At the r2SCAN level, Co8 Cr1 (#139) (remark: doubtful: the cells may be in different spin or electronic states, so their differences needn't come from the stated change) shows a spin polarisation near the Fermi level of -17.45 % and a largest spin moment on one atom of 2.425 μB. According to r2SCAN, a neutral H interstitial defect (Hᵢ) in Heusler NbCo₂Al (32-atom cell) (remark: doubtful: the average over energy may be far from the value at the Fermi level itself, and can even change the other way) has a spin polarisation near the Fermi level of 93.35 %.